Simulation summary

According to r2SCAN+U+rVV10, NiMn2Cl6 (C2/m) has a first-neighbor distance r(Ni–Cl) of 2.41 Å and a first-neighbor distance r(Mn–Cl) of 2.52 Å.